Calculated properties

PET-MAD-S 1.6 (machine-learned potential) gives a Ca₂LaZn₃(110) slab (space group P4/mmm) (film 10.2 angstroms in thickness) a surface energy σ of 0.76 J m⁻².